Calculated properties

When a defect pair of a Ga vacancy and a Sn substitutional on Ga in cubic GaAs (charge 0, spin 1, about Cs symmetry, nucleus: As with 3 Ga at 2.44 to 2.46 Å, 3.71 Å from the atom with the most spin, mean of 2 alike) is calculated with hybrid DFT (HSE06) (remark: probably depends on the cell's size; the isotropic part lacks core polarization; in a test radical the isotropic part was over 25% off the all-electron value), the ⁷⁵As isotropic hfcc is 200 MHz and the ⁷⁵As anisotropic hyperfine constant b (A∥ = a + 2b) is 54.6 MHz.